Calculated properties

## InGaZnO4 (amorphous, low density, 4.75 g/cm³), H atom (no metal; nearest O at 2.91 and 3.33 Å; H at 0.747 Å) at an O vacancy holding two H (charge +1; as H2; the missing O was bonded to 1 Ga and 2 Zn; nearest metals Ga at 1.8 Å, Zn at 2.6 Å, Zn at 2.8 Å, In at 3.1 Å and Ga at 3.7 Å)
HSE06 on r2SCAN geometries results
remark: a learned potential made the glass; the structure isn't a minimum in HSE06; this form is never the stable one in HSE06
spin-up minus spin-down s-electron count in the atomic PAW sphere: 0.001 electrons

## 0.25 ML O(fcc)/Ir(111)-(2×2), C atom (in C2H5Ga; bonded to 2 H, C and Ga) of reacted GaEt3 (split into C2H5Ga (on Ir and O), C2H5 (on O) and C2H5 (on Ir)), adsorption density 0.98 nm⁻²
r2SCAN+rVV10 results
remark: other products may be lower
d(C–H): 1.09 Å
interatomic distance between bonded C atoms: 1.53 Å
d(C–Ga): 1.96 Å
vertical position with respect to the top non-H surface atom prior to adsorption: 2.5 Å

## OH-terminated amorphous SiO2 (4.1 OH nm⁻²), reaction O-H* + Ru(EtCp)2 → O-Ru(EtCp)* + EtCpH (Ru(EtCp)2 = bis(ethylcyclopentadienyl)ruthenium) at a full inhibitor layer of 1,3-diisopropylimidazol-2-ylidene (bound by IiPr + H* → C9H17N2*; 0.7 per nm²), A = 1.45 nm², P = 10 Pa
transition-state theory on rev-vdW-DF2//r2SCAN+rVV10 results
remark: not checked against measurements; one patch of a glass that a learned potential made; the product can fall back, so it assumes a further step that takes 1 s; the slab has a lower form; with estimated vibrations
log10 of the net rate per site in s⁻¹ at 150 °C, for this reaction in the absence of competing ones: -16.9
log10 of the net rate per site in s⁻¹ at 250 °C, for this reaction in the absence of competing ones: -16.3
log10 of the net rate per site in s⁻¹ at 350 °C, for this reaction in the absence of competing ones: -14.1

## gas-phase reaction SiCl3(CH2CH2CH3) + HOSiH2OSiH2OH → SiCl2(CH2CH2CH3)(OSiH2OSiH2OH) + HCl, second reactant: a molecular model of a pair of neighbouring silanols; surface modeled: silica
transition-state theory with Eckart tunneling on ωB97M-V//ωB97X-D3(BJ) results
remark: not checked against measurements; a proton relay through the neighboring OH wasn't searched, and can be far lower; part of the path wasn't followed, so the barrier may be higher
log10(k∞/cm³ molecule⁻¹ s⁻¹) at 100 °C: -24.3
log10(k∞/cm³ molecule⁻¹ s⁻¹) at 200 °C: -22.7
log10(k∞/cm³ molecule⁻¹ s⁻¹) at 300 °C: -21.6
log10(k∞/cm³ molecule⁻¹ s⁻¹) at 400 °C: -20.9

## free-standing (-201) nanosheet of β-Ga2O3 (C2/m) containing 6 layers of cations, indexed on a 12.2 × 3.0 × 5.8 Å cell, 2×1 cell, with 1 × (3 O replaced by 2 N) on each face per 45 Å² cell
r2SCAN+rVV10 results
remark: not checked against measurements; the k-mesh can miss a band edge
IP (average of both sides): 6.92 eV
electron affinity χ (two-surface average): 4.56 eV
calculated band-gap energy (counting any surface states): 2.35 eV

## Ru(0001)-(2×2)-O (0.25 ML, hcp sites), reaction MoO2Cl2 → MoOCl2* + O*, A = 1.01 nm², P = 10 Pa
transition-state theory on rev-vdW-DF2//r2SCAN+rVV10 results
remark: this method missed its lab check on sticking probabilities; a higher saddle may lie on the way; the product can fall back, so it assumes a further step that takes 1 s; with estimated vibrations
log10 of the net rate per site in s⁻¹ at 150 °C, for this reaction in the absence of competing ones: -4.5
log10 of the net rate per site in s⁻¹ at 250 °C, for this reaction in the absence of competing ones: -3.5
log10 of the net rate per site in s⁻¹ at 350 °C, for this reaction in the absence of competing ones: -2.9
log10 of the net rate per site in s⁻¹ at 450 °C, for this reaction in the absence of competing ones: -3.1

## bare (110)-oriented molybdenum surface, ordered monolayer of the carboxylic acid C13H23F3O2 (R-COOH → RCOO* + ½ H2, R = 12,12,12-trifluorododecyl), 4.09 molecules per square nanometre, with 2 in the computational cell
r2SCAN+rVV10 on rev-vdW-DF2 geometries results
remark: this kind of calculation missed its lab check; such changes were mostly too negative; a carboxylate has bent over, and binds through its carbon too
coating-induced work function change: 0.33 eV

## amorphous indium gallium zinc oxide with an atomic ratio of In:Ga:Zn = 5:1:6, Zn atom (bonded to 4 O; 2.60 Å from the defect) at interstitial H (charge -1; as a hydroxyl; nearest metals Zn at 2.4 Å, Ga at 2.5 Å, Zn at 2.6 Å, In at 2.8 Å and In at 3.0 Å)
HSE06 on r2SCAN geometries results
remark: such values missed their lab check; a learned potential made the glass; it may ionize in a larger cell; metals trap two of the electrons, and in HSE06 such forms are almost never as stable as charge +1
C_Q(⁶⁷Zn): -15.6 MHz

## 4H-carborundum, point defect P_Si, 2a site, 4-fold coordinated by C, average neighbour distance 1.88 Å, with elemental reservoirs
r2SCAN with HSE06 band edges results
remark: not checked against measurements
E_form (EF at midgap): 0.82 eV
thermodynamically stable charge state at EF = E_VBM + Eg/2: 1 e

## a free-standing (110) film of 8 cation layers cut from polar orthorhombic (Pca21) HfO2, polar axis c, with 3 × (O replaced by NH) on each face per 36 Å² cell
r2SCAN+rVV10 results
remark: not checked against measurements
mean bond length of N bound to 4 cations (inside the film): 2.14 Å
mean Bader charge of N bound to 4 cations (inside the film): -1.63 e

## otherwise H-covered Si(110), reaction P(SiH3)3(g) → P(SiH3)2* + SiH3* (dissociative adsorption) at two bonded surface atoms (bare Si and bare Si), 1.25 nm² cell
HSE06-D3(BJ)//r2SCAN+rVV10 with a ωB97M-V cluster correction results
remark: r2SCAN+rVV10 missed its lab check on barriers
activation barrier from the adsorbed state: 0.29 eV
ΔETS with reactants at infinite separation as reference: -1.03 eV
activation energy of the reverse reaction: 1.30 eV

## gaseous IrCp(py), name: (cyclopentadienyl)(pyridine)iridium
B2GP-PLYP-D3(BJ)//ωB97X-D3(BJ) results
remark: not checked against measurements
vertical ionization potential: 7.42 eV
adiabatic ionization potential with rearrangement of the cation: 6.75 eV

## CaF2 (space group Fm-3m), In on Ca's site
r2SCAN meta-GGA results
Bader charge of the In atom in charge state +1: 2.22 e
Bader charge of the In atom in charge state -1: 0.96 e
Bader charge of the In atom in charge state -3: -0.40 e

## the aqueous conversion of [Sb(C6H4O2)(OH)(H2O)] (seesaw, singlet, ligand bound by 2 phenolic O) to [Sb(C6H4O2)(OH)(H2O)2] (square pyramidal, singlet, ligand bound by 2 phenolic O), balanced by liquid water; ligand, in any protonation state: catecholate
PBE0-D3(BJ)/SMD//B3LYP-D4 with no outer waters results
remark: not checked against measurements
ΔG⦵ at 25 °C: 9.5 kJ/mol